Simulation summary

With DFT-PBE, we obtain for SbO2 [Pmmn] a density ρ of 5.02 g/cm3, an E_hull (compound itself excluded from the hull) of 132 meV/atom and a cohesive energy (E_coh) of 4.16 eV/atom. As measured, SbO2 (phase not stated) has a density of 6.47 g/cm³ (297 K) and a cohesive energy of 4.1853 eV per atom (0 K).
Calculations on LaMg2Pd [Cmcm] with DFT-PBE yield a density ρ of 5.09 g/cm3, an E_hull (compound itself excluded from the hull) of -31 meV/atom, a cohesive energy (E_coh) of 3.27 eV/atom and a total DOS at the Fermi energy of 0.60 per eV per atom.
Calculations on Pd4HgZn2Sn [P4/mmm] with DFT (r2SCAN) yield a density ρ of 11.46 g/cm3, an E_hull (compound itself excluded from the hull) of 54 meV/atom, a cohesive energy (E_coh) of 3.33 eV/atom and a total DOS at the Fermi energy of 0.34 per eV per atom.
With DFT (r2SCAN), we obtain for Ti3Fe4Al [I4/mmm] a density ρ of 6.64 g/cm3, an E_hull (compound itself excluded from the hull) of 44 meV/atom, a cohesive energy (E_coh) of 4.78 eV/atom and a total DOS at the Fermi energy of 0.54 per eV per atom.